First-principles data

amorphous SiO2 with 4.1×10¹⁴ OH/cm², reaction O-[C5H13O2Si]* + Ru(EtCp)(dmpd) → O-Ru(EtCp)* + [C5H13O2Si]dmpd (Ru(EtCp)(dmpd) = (2,4-dimethylpentadienyl)(ethylcyclopentadienyl)ruthenium) at a full inhibitor layer of trimethoxy(propyl)silane (bound by Si(nPr)(OMe)3 + H* → SiC5H13O2* + CH4O; 2.8 per nm²), 1.45 nm² cell, gas at 10 Pa by transition-state theory on rev-vdW-DF2//r2SCAN+rVV10 (remark: not checked against measurements; a structure isn't fully relaxed; from a constrained structure, not a true saddle; one patch of a glass that a learned potential made; the final products' energy is unknown; the slab has a lower form; with estimated vibrations) → log₁₀ of the net reaction rate per surface site (s⁻¹) at 150 °C, side reactions ignored -61.8, log₁₀ of the net reaction rate per surface site (s⁻¹) at 250 °C, side reactions ignored -50.3, log₁₀ of the net reaction rate per surface site (s⁻¹) at 350 °C, side reactions ignored -42.5